compound	system	theory	remark	result
amorphous In-Ga-Zn oxide (In:Ga:Zn = 2:2:1)	O atom (bonded to 1 In and 2 Ga; 3.76 Å from the defect) at interstitial H (charge -1; as a hydroxyl; nearest metals Zn at 2.5 Å, In at 2.7 Å, Zn at 2.7 Å, In at 3.0 Å and Ga at 3.1 Å)	r2SCAN	such values missed their lab check; a learned potential made the glass; metals trap two of the electrons, and in HSE06 such forms are almost never as stable as charge +1	quadrupole coupling C_Q of ¹⁷O 5.05 MHz; field-gradient asymmetry η 0.30
amorphous In-Ga-Zn oxide (In:Ga:Zn = 4:2:3)	O atom (bonded to 2 In and 2 Zn at 2.00 to 2.19 Å), defect-free, quenched sample 5	LAK on r2SCAN geometries	such values missed their lab check; a learned potential made the glass	quadrupole coupling C_Q of ¹⁷O 2.34 MHz
low-density amorphous InGaZnO4 (5.53 g/cm³)	O atom (bonded to 1 In, 1 Ga and 1 Zn at 1.91 to 2.06 Å), quenched structure 1, no defects	r2SCAN with semicore states	such values missed their lab check; a learned potential made the glass	quadrupole coupling C_Q of ¹⁷O 3.29 MHz
amorphous In-Ga-Zn oxide (In:Ga:Zn = 1:1:2)	O atom (bonded to 1 In, 1 Ga and 1 Zn; 2.66 Å from the defect) at an O vacancy holding one H (charge -1; as H on metal; the missing O was bonded to 2 In and 2 Zn; nearest metals In at 1.7 Å, Zn at 1.9 Å, Zn at 2.0 Å, Zn at 2.6 Å and Zn at 3.3 Å)	LAK on r2SCAN geometries	such values missed their lab check; a learned potential made the glass; it may ionize in a larger cell; metals trap two of the electrons, and in HSE06 such forms are almost never as stable as charge +1; includes a lasting rearrangement of the glass	quadrupole coupling C_Q of ¹⁷O 4.53 MHz
amorphous In-Ga-Zn oxide (In:Ga:Zn = 1:3:2)	O atom (bonded to 1 Ga and 2 Zn; 3.32 Å from the defect) at interstitial H (charge -1; as a hydroxyl; nearest metals Zn at 2.4 Å, Zn at 2.5 Å, Zn at 2.8 Å, In at 2.9 Å and Ga at 2.9 Å)	r2SCAN	such values missed their lab check; a learned potential made the glass; metals trap two of the electrons, and in HSE06 such forms are almost never as stable as charge +1	quadrupole coupling C_Q of ¹⁷O 3.65 MHz; field-gradient asymmetry η 0.72
amorphous Ga-Zn-O with Ga:Zn = 5:1	O atom (bonded to 4 Ga; 2.86 Å from the defect) at interstitial H (charge -1; as a hydroxyl; nearest metals Ga at 2.3 Å, Zn at 2.8 Å, Ga at 3.0 Å, Ga at 3.1 Å and Ga at 3.1 Å)	LAK on r2SCAN geometries	such values missed their lab check; a learned potential made the glass; metals trap two of the electrons, and in HSE06 such forms are almost never as stable as charge +1	quadrupole coupling C_Q of ¹⁷O -1.24 MHz
amorphous In-Zn-O with In:Zn = 1:2	O atom (bonded to 4 In; 2.55 Å from the defect) at an O vacancy holding one H (charge +1; as H on metal; the missing O was bonded to 1 In and 2 Zn; nearest metals Zn at 1.9 Å, In at 2.0 Å, Zn at 2.0 Å, In at 3.2 Å and Zn at 3.3 Å)	HSE06 on r2SCAN geometries	such values missed their lab check; a learned potential made the glass	quadrupole coupling C_Q of ¹⁷O 3.81 MHz
amorphous Ga-Zn-O with Ga:Zn = 1:2	O atom (bonded to 1 Ga and 2 Zn; 3.21 Å from the defect) at an O vacancy (charge +2; the missing O was bonded to 4 Zn; nearest metals Zn at 2.1 Å, Zn at 2.4 Å, Zn at 2.5 Å, Zn at 2.9 Å and Ga at 3.0 Å)	r2SCAN	such values missed their lab check; a learned potential made the glass; includes a lasting rearrangement of the glass	quadrupole coupling C_Q of ¹⁷O 4.95 MHz; field-gradient asymmetry η 0.62
amorphous indium gallium zinc oxide with an atomic ratio of In:Ga:Zn = 1:1:4	O atom (bonded to 2 Ga and 1 Zn; 2.75 Å from the defect) at an O vacancy (charge +2; the missing O was bonded to 1 In, 1 Ga and 1 Zn; nearest metals In at 2.3 Å, Zn at 2.5 Å, Ga at 2.7 Å, In at 3.4 Å and In at 3.5 Å)	r2SCAN	such values missed their lab check; a learned potential made the glass	quadrupole coupling C_Q of ¹⁷O -4.49 MHz; field-gradient asymmetry η 0.14
amorphous Ga-Zn oxide (Ga:Zn = 1:1)	O atom (bonded to 1 Ga and 2 Zn; 3.11 Å from the defect) at an O vacancy holding one H (charge -1; as H on metal; the missing O was bonded to 2 Ga and 2 Zn; nearest metals Ga at 1.3 Å, Zn at 1.8 Å, Zn at 2.1 Å, Zn at 3.2 Å and Zn at 3.4 Å)	r2SCAN	such values missed their lab check; a learned potential made the glass; metals trap two of the electrons, and in HSE06 such forms are almost never as stable as charge +1	quadrupole coupling C_Q of ¹⁷O 4.64 MHz; field-gradient asymmetry η 0.84
amorphous indium gallium zinc oxide with an atomic ratio of In:Ga:Zn = 2:1:1	O atom (bonded to 2 In and 1 Ga; to 3 In and 1 Ga without the defect; 3.34 Å from the defect) at an O vacancy (charge 0; the missing O was bonded to 4 In; nearest metals In at 1.9 Å, In at 2.2 Å, In at 2.6 Å, In at 2.7 Å and Zn at 3.2 Å)	LAK on r2SCAN geometries	such values missed their lab check; a learned potential made the glass	quadrupole coupling C_Q of ¹⁷O 5.29 MHz
amorphous indium gallium zinc oxide with an atomic ratio of In:Ga:Zn = 3:1:2	O atom (bonded to 2 In and 1 Ga; 3.05 Å from the defect) at interstitial H (charge -1; as a hydroxyl; nearest metals Ga at 2.4 Å, In at 2.6 Å, In at 2.7 Å, Zn at 3.3 Å and In at 3.6 Å)	LAK on r2SCAN geometries	such values missed their lab check; a learned potential made the glass; it may ionize in a larger cell; metals trap two of the electrons, and in HSE06 such forms are almost never as stable as charge +1	quadrupole coupling C_Q of ¹⁷O 4.21 MHz
amorphous In-Ga-O with In:Ga = 1:1	O atom (bonded to 1 In and 2 Ga; 3.46 Å from the defect) at an O vacancy holding one H (charge -1; as H on metal; the missing O was bonded to 3 In and 1 Ga; nearest metals Ga at 1.7 Å, In at 1.8 Å, In at 2.5 Å, Ga at 3.6 Å and Ga at 3.7 Å)	LAK on r2SCAN geometries	such values missed their lab check; a learned potential made the glass; metals trap two of the electrons, and in HSE06 such forms are almost never as stable as charge +1	quadrupole coupling C_Q of ¹⁷O 4.45 MHz
amorphous indium gallium zinc oxide with an atomic ratio of In:Ga:Zn = 2:3:1	O atom (bonded to 2 In and 1 Ga at 1.87 to 2.21 Å), quenched structure 2, no defects	r2SCAN with semicore states	such values missed their lab check; a learned potential made the glass	quadrupole coupling C_Q of ¹⁷O 3.95 MHz
amorphous indium gallium zinc oxide with an atomic ratio of In:Ga:Zn = 10:1:1	O atom (of a hydroxyl; neighbours In at 2.08 Å (which has 5 O), In at 2.12 Å (5 O); H at 1.008 Å; 1.01 Å from the defect) at interstitial H (charge -1; as a hydroxyl; nearest metals In at 2.6 Å, In at 2.6 Å, In at 2.8 Å, In at 2.9 Å and In at 3.0 Å)	HSE06 on r2SCAN geometries	such values missed their lab check; a learned potential made the glass; it may ionize in a larger cell; metals trap two of the electrons, and in HSE06 such forms are almost never as stable as charge +1; includes a lasting rearrangement of the glass	quadrupole coupling C_Q of ¹⁷O 5.71 MHz; field-gradient asymmetry η 0.67
amorphous In-Ga-O with In:Ga = 3:1	O atom (bonded to 2 In and 1 Ga; 3.86 Å from the defect) at an O vacancy holding two H (charge 0; as two H on metals; the missing O was bonded to 1 In and 2 Ga; nearest metals Ga at 1.8 Å, In at 2.2 Å, Ga at 2.5 Å, Ga at 2.9 Å and Ga at 3.5 Å)	LAK on r2SCAN geometries	such values missed their lab check; a learned potential made the glass	quadrupole coupling C_Q of ¹⁷O 4.42 MHz